Calculated properties

formula & system & theory & remark & thermochemical threshold at 0 K [eV] \\
\hline
gas-phase dissociative ionization e⁻ + Re(NMe2) → Re + NMe2⁺ (rearranged) + 2 e⁻ & - & CCSD(T)//ωB97X-D3(BJ) & not checked against measurements & 7.85 \\
gas-phase dissociative electron attachment e⁻ + ScH(NEtMe)2 → ScH(NEtMe)⁻ (rearranged) + NEtMe & - & r²SCAN-D4//ωB97X-D3(BJ) & not checked against measurements & 2.99 \\
gas-phase dissociative ionization e⁻ + Me2S → SMe⁺ (rearranged) + CH3 + 2 e⁻ & parent molecule: dimethyl sulfide & ωB97M-V//ωB97X-D3(BJ) & not checked against measurements & 10.97 \\
gas-phase dissociative ionization e⁻ + GaMe2(SiMe3) → GaMe(SiMe3)⁺ + CH3 + 2 e⁻ & - & CCSD(T)//ωB97X-D3(BJ) & not checked against measurements & 8.65 \\